Calculated properties

1. orthorhombic ordered Na0.5Li1.5Ge(100) surface in Pnma, No. 62, Na termination above Li: DFT-r2SCAN E_surf 0.5 J/m2
2. orthorhombic YCo2In(001) surface in Pmma, No. 51, In termination above Y: DFT-r2SCAN E_surf 0.9 J/m2